Q: What does r²SCAN+rVV10 give for the head-to-tail 90° domain wall on (101) in polar orthorhombic (Pca21) ZrO2 (a twin that exchanges a and c, by the operation (c,-b,a))?
A: The mean Zr bond length in the bulk-like region of a domain is 2.160 Å, the mean Zr bond length at the domain wall is 2.166 Å and the mean bond length l_av of Zr at the top of the barrier to domain-wall motion is 2.172 Å.